First-principles data

Q: What does HSE give for the complex formed by a Zn dopant on an Al site and a H interstitial in α-Al2O3 (M_tot = 1 μ_B at q = +1, M_tot = 0 μ_B at q = 0) (remark: such values missed their lab check)?
A: The energy released on relaxing charge state +1 from the equilibrium geometry of charge state 0 to its own is 0.86 eV, the HR factor, q = +1, starting at the q = 0 geometry is 15, the effective vibrational quantum ħΩ at charge +1 along the generalized coordinate Q between charge states +1 and 0 is 41 meV, the energy released on relaxing charge state 0 from the equilibrium geometry of charge state +1 to its own is 1.47 eV, the HR factor, q = 0, starting at the q = +1 geometry is 26 and the effective vibrational quantum ħΩ at charge 0 along the generalized coordinate Q between charge states +1 and 0 is 49 meV.

Task: estimate the r²SCAN result for Pd on Ga's site in β-Ga2O3 [C2/m] (on the Ga site with 6 O neighbours at a mean 2.00 Å, net spin 0 μB at charge +1 and 1 μB at charge 0) (remark: such values missed their lab check).
Answer: energy released on relaxing charge state +1 from the equilibrium geometry of charge state 0 to its own 1.06 eV, HR factor, q = +1, starting at the q = 0 geometry 20, effective vibrational quantum ħΩ at charge +1 along the generalized coordinate Q between charge states +1 and 0 48 meV, energy released on relaxing charge state 0 from the equilibrium geometry of charge state +1 to its own 1.09 eV, HR factor, q = 0, starting at the q = +1 geometry 23 and effective vibrational quantum ħΩ at charge 0 along the generalized coordinate Q between charge states +1 and 0 42 meV

Q: What does r²SCAN give for the complex formed by a substitutional Al impurity and a C interstitial in diamond cubic Si [Fd-3m, cubic] (total magnetic moment 1 μB for q = 0 and 0 μB for q = -1, metastable configuration at q = 0) (remark: such values missed their lab check)?
A: The energy released on relaxing charge state 0 from the equilibrium geometry of charge state -1 to its own is 0.08 eV, the HR factor, q = 0, starting at the q = -1 geometry is 2.7, the effective vibrational quantum ħΩ at charge 0 along the generalized coordinate Q between charge states 0 and -1 is 30 meV, the energy released on relaxing charge state -1 from the equilibrium geometry of charge state 0 to its own is 0.08 eV, the HR factor, q = -1, starting at the q = 0 geometry is 2.7 and the effective vibrational quantum ħΩ at charge -1 along the generalized coordinate Q between charge states 0 and -1 is 31 meV.

Task: estimate the r²SCAN result for Be on C's site next to O on C's site in C [Fd-3m] (net spin 1 μB at charge +1 and 0 μB at charge 0) (remark: such values missed their lab check).
Answer: energy released on relaxing charge state +1 from the equilibrium geometry of charge state 0 to its own 0.14 eV, HR factor, q = +1, starting at the q = 0 geometry 1.4, effective vibrational quantum ħΩ at charge +1 along the generalized coordinate Q between charge states +1 and 0 100 meV, energy released on relaxing charge state 0 from the equilibrium geometry of charge state +1 to its own 0.25 eV, HR factor, q = 0, starting at the q = +1 geometry 2.1 and effective vibrational quantum ħΩ at charge 0 along the generalized coordinate Q between charge states +1 and 0 117 meV

Q: What does HSE give for an Ir dopant on an Al site in wurtzite AlN (M_tot = 1 μ_B at q = +1, M_tot = 2 μ_B at q = 0) (remark: such values missed their lab check)?
A: The energy released on relaxing charge state +1 from the equilibrium geometry of charge state 0 to its own is 0.70 eV, the HR factor, q = +1, starting at the q = 0 geometry is 13, the effective vibrational quantum ħΩ at charge +1 along the generalized coordinate Q between charge states +1 and 0 is 47 meV, the energy released on relaxing charge state 0 from the equilibrium geometry of charge state +1 to its own is 0.73 eV, the HR factor, q = 0, starting at the q = +1 geometry is 13 and the effective vibrational quantum ħΩ at charge 0 along the generalized coordinate Q between charge states +1 and 0 is 47 meV.

Task: estimate the HSE result for the complex formed by an As dopant on a Si site and a H interstitial in 4H-SiC [P6_3mc, hexagonal] (quasi-cubic (k) Si site, total magnetic moment 0 μB for q = +2 and 1 μB for q = +1, metastable configuration for q = +2) (remark: one charge is never the lowest (negative U); the pair isn't bound at some charges; such values missed their lab check).
Answer: energy released on relaxing charge state +2 from the equilibrium geometry of charge state +1 to its own 1.36 eV

Task: estimate the r²SCAN result for the complex formed by a S dopant on an O site and a Zr dopant on a Si site in low quartz (SiO2) (total magnetic moment 1 μB for q = +3 and 0 μB for q = +2, metastable configuration at q = +2) (remark: it has rearranged away from the named sites; an unsure charge correction; such values missed their lab check).
Answer: energy released on relaxing charge state +2 from the equilibrium geometry of charge state +3 to its own 1.46 eV

Q: What does HISS give for Ti on Si's site next to a vacancy of N in β-Si3N4 [P63/m] (on the N site with 3 Si neighbours at a mean 1.73 Å, net spin 0 μB at charge +3 and 1 μB at charge +2, in a metastable form at charge +2) (remark: it has rearranged away from the named sites; one charge is never the lowest (negative U); such values missed their lab check)?
A: The energy released on relaxing charge state +3 from the equilibrium geometry of charge state +2 to its own is 0.78 eV, the HR factor, q = +3, starting at the q = +2 geometry is 11, the effective vibrational quantum ħΩ at charge +3 along the generalized coordinate Q between charge states +3 and +2 is 59 meV, the energy released on relaxing charge state +2 from the equilibrium geometry of charge state +3 to its own is 0.78 eV, the HR factor, q = +2, starting at the q = +3 geometry is 11 and the effective vibrational quantum ħΩ at charge +2 along the generalized coordinate Q between charge states +3 and +2 is 58 meV.

Q: What does HISS give for the complex formed by a Ba dopant on a Hf site and a F dopant on an O site in monoclinic HfO2 (on O bonded to 3 Hf at 2.08 Å on average, magnetization 1 μB per cell at charge -2 and 0 μB per cell at charge -3) (remark: it has rearranged away from the named sites; one charge is never the lowest (negative U); such values missed their lab check)?
A: The energy released on relaxing charge state -2 from the equilibrium geometry of charge state -3 to its own is 0.95 eV, the HR factor, q = -2, starting at the q = -3 geometry is 26, the effective vibrational quantum ħΩ at charge -2 along the generalized coordinate Q between charge states -2 and -3 is 30 meV, the energy released on relaxing charge state -3 from the equilibrium geometry of charge state -2 to its own is 0.85 eV, the HR factor, q = -3, starting at the q = -2 geometry is 22 and the effective vibrational quantum ħΩ at charge -3 along the generalized coordinate Q between charge states -2 and -3 is 30 meV.

Q: What does r²SCAN give for Cu on Sn's site in rutile SnO2 [P42/mnm] (net spin 2 μB at charge -1 and 1 μB at charge -2) (remark: one charge would lose its carrier to a band; such values missed their lab check)?
A: The energy released on relaxing charge state -1 from the equilibrium geometry of charge state -2 to its own is 0.72 eV, the HR factor, q = -1, starting at the q = -2 geometry is 13, the effective vibrational quantum ħΩ at charge -1 along the generalized coordinate Q between charge states -1 and -2 is 47 meV, the effective vibrational quantum ħΩ at charge -2 along the generalized coordinate Q between charge states -1 and -2 is 45 meV and the emission FWHM at 0 K for hole capture in charge state -2 is 0.47 eV.

Q: What does HSE give for an Au dopant on a Mg site in MgO [Fm-3m, cubic] (M_tot = 2 μ_B at q = +1, M_tot = 1 μ_B at q = 0) (remark: the spin is unsure; such values missed their lab check)?
A: The energy released on relaxing charge state +1 from the equilibrium geometry of charge state 0 to its own is 1.25 eV, the HR factor, q = +1, starting at the q = 0 geometry is 19, the effective vibrational quantum ħΩ at charge +1 along the generalized coordinate Q between charge states +1 and 0 is 56 meV, the energy released on relaxing charge state 0 from the equilibrium geometry of charge state +1 to its own is 1.35 eV, the HR factor, q = 0, starting at the q = +1 geometry is 21 and the effective vibrational quantum ħΩ at charge 0 along the generalized coordinate Q between charge states +1 and 0 is 58 meV.

Q: What does HSE give for the complex formed by a S dopant on a N site and a vacant Ga site in wurtzite GaN (M_tot = 2 μ_B at q = 0, M_tot = 1 μ_B at q = -1) (remark: such values missed their lab check)?
A: The energy released on relaxing charge state 0 from the equilibrium geometry of charge state -1 to its own is 0.58 eV, the HR factor, q = 0, starting at the q = -1 geometry is 13, the effective vibrational quantum ħΩ at charge 0 along the generalized coordinate Q between charge states 0 and -1 is 37 meV, the energy released on relaxing charge state -1 from the equilibrium geometry of charge state 0 to its own is 0.63 eV, the HR factor, q = -1, starting at the q = 0 geometry is 14 and the effective vibrational quantum ħΩ at charge -1 along the generalized coordinate Q between charge states 0 and -1 is 40 meV.

Q: What does HSE give for the complex formed by a F interstitial and a H interstitial in bixbyite In2O3 (M_tot = 1 μ_B at q = +1, M_tot = 0 μ_B at q = 0) (remark: from an extrapolated curve; such values missed their lab check)?
A: The energy released on relaxing charge state +1 from the equilibrium geometry of charge state 0 to its own is 0.77 eV and the HR factor, q = +1, starting at the q = 0 geometry is 28.

Q: What does HISS give for a vacant La site in rhombohedral LaAlO3 [R-3c, rhombohedral] (M_tot = 1 μ_B at q = -2, M_tot = 0 μ_B at q = -3) (remark: from an extrapolated curve; such values missed their lab check)?
A: The energy released on relaxing charge state -2 from the equilibrium geometry of charge state -3 to its own is 1.38 eV and the HR factor, q = -2, starting at the q = -3 geometry is 50.

Task: estimate the DD-r2SCAN result for C on O's site in hexagonal La2O3 [P-3m1] (net spin 1 μB at charge +3 and 2 μB at charge +2, in a metastable form at charge +3) (remark: one charge is never the lowest (negative U); such values missed their lab check).
Answer: energy released on relaxing charge state +3 from the equilibrium geometry of charge state +2 to its own 1.25 eV, HR factor, q = +3, starting at the q = +2 geometry 37, effective vibrational quantum ħΩ at charge +3 along the generalized coordinate Q between charge states +3 and +2 29 meV, energy released on relaxing charge state +2 from the equilibrium geometry of charge state +3 to its own 1.23 eV, HR factor, q = +2, starting at the q = +3 geometry 39 and effective vibrational quantum ħΩ at charge +2 along the generalized coordinate Q between charge states +3 and +2 27 meV

Task: estimate the r²SCAN result for a Tc dopant on a Ti site in rutile (TiO2) (M_tot = 0 μ_B at q = +3, M_tot = 1 μ_B at q = +2) (remark: depends on the cell's size; such values missed their lab check).
Answer: energy released on relaxing charge state +3 from the equilibrium geometry of charge state +2 to its own 0.75 eV, HR factor, q = +3, starting at the q = +2 geometry 13, effective vibrational quantum ħΩ at charge +3 along the generalized coordinate Q between charge states +3 and +2 50 meV, energy released on relaxing charge state +2 from the equilibrium geometry of charge state +3 to its own 0.78 eV, HR factor, q = +2, starting at the q = +3 geometry 14 and effective vibrational quantum ħΩ at charge +2 along the generalized coordinate Q between charge states +3 and +2 48 meV

Task: estimate the HSE result for a H interstitial in zinc-blende ZnS (M_tot = 0 μ_B at q = +1, M_tot = 1 μ_B at q = 0) (remark: a lower electronic state was found; one charge is never the lowest (negative U); from an extrapolated curve; such values missed their lab check).
Answer: energy released on relaxing charge state 0 from the equilibrium geometry of charge state +1 to its own 1.38 eV

Q: What does HSE give for a vacant O site in rutile GeO2 [P4_2/mnm, tetragonal] (M_tot = 0 μ_B at q = +2, M_tot = 1 μ_B at q = +1) (remark: one charge is never the lowest (negative U); from an extrapolated curve; such values missed their lab check)?
A: The energy released on relaxing charge state +1 from the equilibrium geometry of charge state +2 to its own is 1.12 eV and the HR factor, q = +1, starting at the q = +2 geometry is 23.

Q: What does r²SCAN give for a F dopant on an O site in ordered Hf0.5Zr0.5O2 [Pc, monoclinic] (O site, 1 Hf + 2 Zr neighbours at a mean 2.11 Å, net moment 0 μB at charge +1 and 1 μB at charge 0, metastable form at charge +1) (remark: such values missed their lab check)?
A: The energy released on relaxing charge state +1 from the equilibrium geometry of charge state 0 to its own is 0.75 eV, the HR factor, q = +1, starting at the q = 0 geometry is 15, the effective vibrational quantum ħΩ at charge +1 along the generalized coordinate Q between charge states +1 and 0 is 40 meV and the effective vibrational quantum ħΩ at charge 0 along the generalized coordinate Q between charge states +1 and 0 is 26 meV.

Q: What does r²SCAN give for a C dopant on an O site in B4 ZnO (total magnetic moment 0 μB for q = +6 and 1 μB for q = +5, metastable configuration at q = +6) (remark: one charge is never the lowest (negative U); an unsure charge correction; one charge would lose its carrier to a band; such values missed their lab check)?
A: The energy released on relaxing charge state +6 from the equilibrium geometry of charge state +5 to its own is 1.34 eV.

Task: estimate the HISS result for an Al dopant on a Si site in zircon (ZrSiO4) (M_tot = 1 μ_B at q = 0, M_tot = 0 μ_B at q = -1) (remark: the same atoms are lower as another defect; from an extrapolated curve; such values missed their lab check).
Answer: energy released on relaxing charge state 0 from the equilibrium geometry of charge state -1 to its own 1.44 eV and HR factor, q = 0, starting at the q = -1 geometry 34

Task: estimate the HISS result for interstitial W in zinc-blende GaAs [F-43m] (net spin 1 μB at charge +1 and 0 μB at charge 0) (remark: such values missed their lab check).
Answer: energy released on relaxing charge state +1 from the equilibrium geometry of charge state 0 to its own 0.19 eV, HR factor, q = +1, starting at the q = 0 geometry 14, effective vibrational quantum ħΩ at charge +1 along the generalized coordinate Q between charge states +1 and 0 13 meV, energy released on relaxing charge state 0 from the equilibrium geometry of charge state +1 to its own 0.18 eV, HR factor, q = 0, starting at the q = +1 geometry 12 and effective vibrational quantum ħΩ at charge 0 along the generalized coordinate Q between charge states +1 and 0 15 meV

Task: estimate the HSE result for a Ru dopant on a Cd site in zinc-blende CdTe [F-43m, cubic] (total magnetic moment 3 μB for q = +1 and 4 μB for q = 0, metastable configuration at q = +1) (remark: a lower electronic state was found; from an extrapolated curve; such values missed their lab check).
Answer: energy released on relaxing charge state +1 from the equilibrium geometry of charge state 0 to its own 0.22 eV and HR factor, q = +1, starting at the q = 0 geometry 27

Task: estimate the DD-RSH-CAM result for Ru on Ge's site in diamond-cubic Ge [Fd-3m] (remark: an unsure finite-size correction; unreliable, as a larger cell changes the relaxation energy greatly; this method missed its lab check on levels).
Answer: Franck-Condon shift dFC for capture of a hole by a center of charge -1 0.23 eV

Task: estimate the DD-r2SCAN result for Pd on Zr's site in monoclinic ZrO2 [P21/c] (net spin 1 μB at charge -1 and 0 μB at charge -2, in a metastable form at charge -2) (remark: a lower electronic state was found; such values missed their lab check).
Answer: energy released on relaxing charge state -1 from the equilibrium geometry of charge state -2 to its own 1.06 eV, HR factor, q = -1, starting at the q = -2 geometry 23, effective vibrational quantum ħΩ at charge -1 along the generalized coordinate Q between charge states -1 and -2 40 meV, energy released on relaxing charge state -2 from the equilibrium geometry of charge state -1 to its own 1.07 eV, HR factor, q = -2, starting at the q = -1 geometry 25 and effective vibrational quantum ħΩ at charge -2 along the generalized coordinate Q between charge states -1 and -2 37 meV

Task: estimate the r2SCAN+rVV10 with HSE06 band edges result for Au on Al's site in In3AlAs4 [P-43m] (an ordered alloy) (remark: a lower state may be missing; unreliable, as a larger cell changes the relaxation energy greatly).
Answer: Franck-Condon shift dFC for capture of a hole by a center of charge -1 0.11 eV

Task: estimate the r²SCAN result for Li on Zn's site next to N on O's site in InGaZnO4 [P2/m] (with its cations ordered, on the O site with 2 Ga + 2 Zn neighbours at a mean 2.03 Å, net spin 2 μB at charge +2 and 1 μB at charge +1, in a metastable form at charge +1) (remark: one charge is never the lowest (negative U); from an extrapolated curve; such values missed their lab check).
Answer: energy released on relaxing charge state +2 from the equilibrium geometry of charge state +1 to its own 1.15 eV and HR factor, q = +2, starting at the q = +1 geometry 47

Q: What does HISS give for the complex formed by a C dopant on a Si site and a vacant Ge site in zinc-blende Si0.5Ge0.5 [F-43m, cubic] (ordered alloy, total magnetic moment 1 μB for q = -1 and 0 μB for q = -2) (remark: the same atoms are lower as another defect; such values missed their lab check)?
A: The energy released on relaxing charge state -1 from the equilibrium geometry of charge state -2 to its own is 0.19 eV, the HR factor, q = -1, starting at the q = -2 geometry is 7.7, the effective vibrational quantum ħΩ at charge -1 along the generalized coordinate Q between charge states -1 and -2 is 25 meV, the energy released on relaxing charge state -2 from the equilibrium geometry of charge state -1 to its own is 0.17 eV, the HR factor, q = -2, starting at the q = -1 geometry is 7.0 and the effective vibrational quantum ħΩ at charge -2 along the generalized coordinate Q between charge states -1 and -2 is 24 meV.

Q: What does r²SCAN give for a Rh dopant on a Ti site in antiferrodistortive SrTiO3 (M_tot = 1 μ_B at q = 0, M_tot = 0 μ_B at q = -1) (remark: depends on the cell's size; may include a distortion of the host itself; such values missed their lab check)?
A: The energy released on relaxing charge state 0 from the equilibrium geometry of charge state -1 to its own is 0.68 eV, the HR factor, q = 0, starting at the q = -1 geometry is 13, the effective vibrational quantum ħΩ at charge 0 along the generalized coordinate Q between charge states 0 and -1 is 38 meV, the energy released on relaxing charge state -1 from the equilibrium geometry of charge state 0 to its own is 0.70 eV, the HR factor, q = -1, starting at the q = 0 geometry is 13 and the effective vibrational quantum ħΩ at charge -1 along the generalized coordinate Q between charge states 0 and -1 is 40 meV.